- MoO2(C2H4)F_ads on molybdenum (110): rev-vdW-DF2 (remark: this method missed its lab check) formation energy (against Mo(s), CH4(g), HF(g), H2O(g) and H2(g)) -2.68 eV
- interstitial O in a-InGaZnO4 cooled at a rate of 270 K ps⁻¹, at a site where it rests at charge 0 as a peroxide ion, with O bonded to In at 2.18 Å, In at 2.21 Å, and O bonded to In at 2.11 Å, Fermi level at the conduction band minimum, against ½O2: DD-PBE0 (remark: a learned potential made the glass; not checked against measurements, and a related check on crystals missed; one site in one model) formation energy (charge 0) 0.90 eV, formation energy (charge -2) -1.65 eV
- star-C4 adsorbed on Ru(10-15), star-C4: three bare carbon atoms around a fourth: optB88-vdW//rev-vdW-DF2 (remark: the same calculation in rev-vdW-DF2 missed its lab check) formation energy (against CH4(g) and H2(g)) 6.28 eV